Compound, Space group, System, Method, Surface energy [J/m²]
Tb₂Mg₃Ni₂, "Cmmm, no. 65", "(101) surface plane, non-spin-polarized", r2SCAN, 1.00
Fe₂CoCu, "I4/mmm, no. 139", (001) surface plane, r2SCAN, 2.36
Pd₄Cu₅Sb, "P1̄, no. 2", (021̄) surface plane, r2SCAN, 1.27
RbAuTe, P63/mmc, (11-21) surface, r2SCAN+rVV10, 0.39